First-principles data

Compound & Case & Functional & Remark & Result \\
\hline
gas-phase reaction ZnMe(hfac) → ZnMe + hfac & hfac: hexafluoroacetylacetonato & r²SCAN-D4//PBE0-D3(BJ) & not checked against measurements & bond dissociation enthalpy at 298 K 426.8 kJ/mol \\
gas-phase reaction TiCl2(OH)2 → TiCl(OH)2 + Cl & - & PBE0-D3(BJ) & - & bond dissociation enthalpy at 298 K 390.6 kJ/mol; reaction entropy at 298 K and 1 bar 139 J/(mol K) \\
the gas-phase reaction Cu(nacnac)(CNMe) → Cu(nacnac) + CNMe & CNMe: methyl isocyanide, nacnac: N,N'-dimethyl-2,4-pentanediiminato & CCSD(T)//PBE0-D3(BJ) & - & bond dissociation enthalpy at 298 K 138.2 kJ/mol \\
gas-phase reaction BF3(NCMe) → BF3 + MeCN & NCMe: acetonitrile & ωB97M(2)//PBE0-D3(BJ) & this method missed its lab check & bond dissociation enthalpy at 298 K 27.6 kJ/mol \\
gas-phase reaction InH2(SMe) → InH2 + SMe & - & CCSD(T)//PBE0-D3(BJ) & not checked against measurements & bond dissociation enthalpy at 298 K 303.7 kJ/mol \\
gas-phase reaction Ni(dmamp)2 → Ni(dmamp) + dmamp & dmamp: 1-dimethylamino-2-methyl-2-propoxo & PBE0-D3(BJ) & not checked against measurements; a ground state's spin is unsure & bond dissociation enthalpy at 298 K 413.2 kJ/mol; reaction entropy at 298 K and 1 bar 254 J/(mol K) \\
the gas-phase reaction HfCl3 → HfCl2 + Cl & - & r²SCAN-D4//PBE0-D3(BJ) & not checked against measurements & bond dissociation enthalpy at 298 K 524.2 kJ/mol \\
gas-phase reaction GaH3(py) → GaH3 + pyridine & py: pyridine & r²SCAN-D4//PBE0-D3(BJ) & this method missed its lab check & bond dissociation enthalpy at 298 K 99.9 kJ/mol \\
gas-phase reaction Sr(allyl)2 → Sr(allyl) + allyl & - & r²SCAN-D4//PBE0-D3(BJ) & not checked against measurements & bond dissociation enthalpy at 298 K 221.5 kJ/mol \\
the gas-phase reaction IrI2 → IrI + I & - & ωB97M-V//PBE0-D3(BJ) & not checked against measurements; spin-orbit coupling is treated only roughly & bond dissociation enthalpy at 298 K 259.1 kJ/mol; Gibbs energy of reaction at 298 K and 1 bar 220 kJ/mol; Gibbs energy of reaction at 500 K and 1 bar 192 kJ/mol; Gibbs energy of reaction at 700 K and 1 bar 163 kJ/mol \\
gas-phase reaction Ga(allyl)Cl2 → GaCl2 + allyl & - & ωB97M(2)//PBE0-D3(BJ) & not checked against measurements & bond dissociation enthalpy at 298 K 250.9 kJ/mol \\
the gas-phase reaction Ru(mmp)2 → Ru(mmp) + mmp & mmp: 1-methoxy-2-methyl-2-propoxo & r²SCAN-D4//PBE0-D3(BJ) & not checked against measurements & bond dissociation enthalpy at 298 K 425.6 kJ/mol \\